r2SCAN+rVV10 gives the reaction SiMe3(OMe) → C4H11OSi* + H* (by C-H scission; SiMe3(OMe) = methoxytrimethylsilane) on clean W(110) (1.13 nm² supercell) a C–H separation at the saddle point for the bond that breaks of 1.42 Å, a TS imaginary frequency (lower bound) of 982 cm⁻¹ and a ZPE(TS) − ZPE(separated reactants) of -0.13 eV. r2SCAN+rVV10 gives the reaction nPrCOOH → C4H7O2* + H* (by C-H scission; nPrCOOH = butanoic acid) on clean Mo(110) (1.12 nm² supercell) a C–H separation at the saddle point for the bond that breaks of 1.53 Å and a TS imaginary frequency (lower bound) of 973 cm⁻¹. r2SCAN+rVV10 predicts that the reaction pyridine → C5H4N* + H* (by C-H scission, on the surface's metal atoms) on clean TiN(100) (1.16 nm² supercell) (remark: its electronic state is in doubt) has a C–H separation at the saddle point for the bond that breaks of 1.75 Å, a TS imaginary frequency (lower bound) of 502 cm⁻¹ and a ZPE(TS) − ZPE(separated reactants) of -0.17 eV. r2SCAN+rVV10 gives the reaction NiCp2 → C10H9Ni* + H* (by C-H scission; NiCp2 = bis(cyclopentadienyl)nickel) on clean Ru(0001) (1.01 nm² supercell) (remark: crowded by its periodic images) a C–H separation at the saddle point for the bond that breaks of 1.55 Å, a TS imaginary frequency (lower bound) of 841 cm⁻¹ and a ZPE(TS) − ZPE(separated reactants) of -0.29 eV. r2SCAN+rVV10 gives the reaction Hf(NEtMe)4 → C12H31HfN4* + H* (by C-H scission; Hf(NEtMe)4 = tetrakis(ethylmethylamido)hafnium) on clean Cu(111) (1.48 nm² supercell) a C–H separation at the saddle point for the bond that breaks of 1.64 Å, a TS imaginary frequency (lower bound) of 799 cm⁻¹ and a ZPE(TS) − ZPE(separated reactants) of -0.14 eV.